C7H9NO2Se [No. 1] by r2SCAN+D3(BJ) (remark: doubtful) => directionally averaged hole effective mass (harmonic mean) 3.742 mₑ
BeGa2Te4 [No. 82], +1% biaxial strain in the (001) plane by PBEsol => directionally averaged hole effective mass (harmonic mean) 0.229 mₑ, strain-induced change in total energy 0.998 meV/atom, mean in-plane normal stress in the tension-positive convention 0.659 GPa
LuAlH6 [No. 166], at 6 GPa by LDA => conduction-band effective mass 0.26 mₑ
Mn4CuGaC2 [No. 187] by PBEsol => formation enthalpy -0.1 eV atom⁻¹